We ran HISS on a germanium dangling bond with three silicon neighbors near the interface between SiO$_{2}$ and relaxed Si$_{0.75}$Ge$_{0.25}$(001) (0.6 Å into the Si0.75Ge0.25 from interface 2) (remark: one site in one model; the same calculation in HSE06 failed its lab check on Si and SiC) and found that its effective correlation energy U (charge 0) is 0.84 eV.
We ran TASK on V_O near the nitrided SiO$_{2}$/polar-face 4H-SiC interface (4.3 Å into the amorphous SiO2 from interface 2, the C face, (000-1), of 4H-SiC against nitrided SiO2, at a site bonded to 2 Si) (remark: one site in one model; not converged with the cell's size; the same calculation in HSE06 missed its lab check) and found that its effective correlation energy U (charge +1) is -1.39 eV.
When O vacancy close to the Si(001)/Si$_{4}$O$_{5}$N$_{2}$ interface (2.7 Å into the amorphous Si4O5N2 from interface 2, at a site bonded to 2 Si) is calculated with r2SCAN (remark: one site in one model; a lower state of another sort isn't counted; the same calculation in HSE06 missed its lab check), the effective correlation energy U (charge +1) is -0.05 eV.
We ran HISS on an N vacancy near the interface, SiO$_{2}$ on Si$_{3}$N$_{4}$ (1.8 Å into the amorphous Si3N4 from interface 1, at a site bonded to 3 Si) (remark: one site in one model; the defect moves or rebonds away from this site; the same calculation in HSE06 missed its lab check) and found that its effective correlation energy U (charge 0) is 0.10 eV.
When N on O's site in amorphous In-Ga-Zn oxide (In:Ga:Zn = 1:4:1) (at an O site originally bonded to Ga at 1.87 Å, Ga at 2.10 Å, In at 2.18 Å) is calculated with HSE06 (relaxed in HSE06) (remark: a learned potential made the glass; not checked against measurements, and a related check on crystals missed; one site in one model), the effective correlation energy U is 1.18 eV.
When interstitial O in a non-crystalline In-Ga-Zn mixed oxide (In:Ga:Zn = 5:1:3 by moles of metal) (at a site where it rests at charge 0 as a peroxide ion, with O bonded to In at 2.17 Å, In at 2.21 Å, and O bonded to Zn at 2.00 Å, Zn at 2.07 Å, Zn at 2.19 Å) is calculated with r2SCAN (remark: a learned potential made the glass; not checked against measurements, and a related check on crystals missed; a single hole may be bound too weakly; one site in one model), the effective correlation energy U is 0.19 eV.
When self-trapped holes (a peroxide at charge +2) in amorphous In-Ga-Zn oxide (In:Ga:Zn = 3:1:2) (on atoms within a few Å of an O site at the top of the valence band, originally bonded to Ga at 1.97 Å, Zn at 1.97 Å, Zn at 2.01 Å, Zn at 2.03 Å) is calculated with HSE06 (relaxed in HSE06) (remark: a learned potential made the glass; not checked against measurements, and a related check on crystals missed; one site in one model), the effective correlation energy U is -0.47 eV.
When interstitial O in amorphous In-Ga-Zn oxide (In:Ga:Zn = 3:1:1) (at a site where it rests at charge 0 as a peroxide ion, with O bonded to Zn at 1.96 Å, In at 2.22 Å, In at 2.26 Å, and O bonded to Ga at 2.03 Å, Zn at 2.05 Å, In at 2.59 Å) is calculated with HSE06 (remark: a learned potential made the glass; not checked against measurements, and a related check on crystals missed; a single hole may be bound too weakly; one site in one model; a lower form of another sort isn't counted), the effective correlation energy U is -0.63 eV.